{"formula": "orthorhombic tungsten ruthenium iridium oxide (WRuIr2O8)", "sg": "Cmmm, No. 65", "case": "neutral iridium vacancy, supercell size: 24 atoms", "xc": "LDA", "average DOS within approximately ±0.4 eV of the Fermi level [states/eV per atom]": 0.381}
{"formula": "TaMn", "sg": "Cmmm", "case": "(100) surface, 11.1 Å film", "xc": "GGA-PBE", "average DOS within approximately ±0.2 eV of the Fermi level [states/eV per atom]": 0.804, "spin polarization around the Fermi energy [%]": -3.80, "maximum site-projected spin moment [μB]": 3.473}